{"formula": "IrGaS", "sg": "Pmn21", "xc": "DFT (LDA)", "calculated widest DOS gap near the Fermi level EF [eV]": 0.664, "calculated E_gap (HOMO-LUMO) [eV]": 0.664}